DFT-PBE run on Ni3Pd (Pmmn, orthorhombic), (100) surface plane, 4.2-Å-thick slab finished: average distance from each atom to its closest neighbor = 2.471 Å, slab thickness d between the centres of the outermost atoms = 2.373 Å, min. internuclear distance = 2.426 Å
DFT-PBE run on AlB2-type VB2 (P6/mmm, hexagonal), (11-20) surface plane, 4.5-Å-thick slab finished: average distance from each atom to its closest neighbor = 1.899 Å, slab thickness d between the centres of the outermost atoms = 3.018 Å, min. internuclear distance = 1.711 Å
DFT-r2SCAN run on AuCu3-type LuGa3, (111) surface plane, 4.8-Å-thick slab finished: average distance from each atom to its closest neighbor = 2.671 Å, slab thickness d between the centres of the outermost atoms = 2.584 Å, min. internuclear distance = 2.617 Å
PBE+D3(BJ) run on TiVTe4 (P2/m, monoclinic), nanosheet, 2 monolayers finished: average distance from each atom to its closest neighbor = 2.711 Å, distance between the outermost atomic planes = 9.980 Å, mean layer spacing = 6.448 Å